amorphous In-Ga oxide (In:Ga = 1:1), In atom (neighbours O at 2.10, 2.12, 2.18, 2.24, 2.26 and 2.44 Å; nearest metal Ga at 3.06 Å; 4.8 Å from the defect) at an O vacancy with one H 3.2 Å away (charge 0; as H on metal; the missing O was bonded to 1 In and 2 Ga; the metals nearest to the vacant site are In at 1.6 Å, Ga at 2.0 Å, Ga at 2.7 Å, Ga at 3.5 Å and In at 3.7 Å) / HSE06 on r²SCAN geometries (remark: a learned potential made the glass; this form is never the stable one in HSE06) / net s spin on the atom (in its PAW sphere) 0.002 electrons / net p spin on the atom (in its PAW sphere) 0.001 electrons / net d spin on the atom (in its PAW sphere) 0.001 electrons